First-principles data

When In2GaP2As [#156] is calculated with PET-MAD-S 1.6 (machine-learned potential), the G_VRH is 32.82 GPa, the isotropic Young's modulus in the Voigt–Reuss–Hill (VRH) scheme is 84.02 GPa, the C11 is 113.3 GPa, the C12 is 41.51 GPa, the C13 is 34.37 GPa and the C33 is 126.0 GPa.